First-principles data

Calculations on the (100) surface of VIr3 (space group I4/mmm) (5.7 Å film) with DFT-r2SCAN yield a density of states within about 0.2 eV of the Fermi level of 1.240 states/eV per atom.